Calculated properties

Zr2Se3Te [P3m1], on the lattice of Pt2Se3Te by vdW-DF-cx -> electronic DOS in a window of about ±0.2 eV centered on the Fermi energy 0.290 states/eV per atom